DFT results

r²SCAN run on Co4V2Si3Ge (space group Amm2) finished: mean bond length at the Ge site for 5-fold coordination = 2.285 Å
r²SCAN run on orthorhombic Zn6La2SiGe (space group Amm2) finished: mean bond length at the Ge site for 5-fold coordination = 2.592 Å
r²SCAN run on triclinic NiCo3Ti2SiGe3 (space group P1) finished: mean bond length at the Ge site for 5-fold coordination = 2.297 Å
r²SCAN run on orthorhombic W2Co4SiGe3 (space group Amm2) finished: mean bond length at the Ge site for 5-fold coordination = 2.288 Å
r²SCAN run on Co2VSiGe (space group Cmcm) finished: mean bond length at the Ge site for 5-fold coordination = 2.292 Å